Simulation summary

(221) AuCu3-type PrSn3 surface by DFT-LDA -> WF 4.0 eV
(100) Cr3GeN surface [P-421m] by DFT (PBEsol) -> WF 3.8 eV
(01-11) Cu2InSSe2 surface [P-3m1] by r2SCAN meta-GGA -> WF 5.2 eV
Cu2PtGa [P4/mmm], (221) surface by r2SCAN meta-GGA -> WF 4.8 eV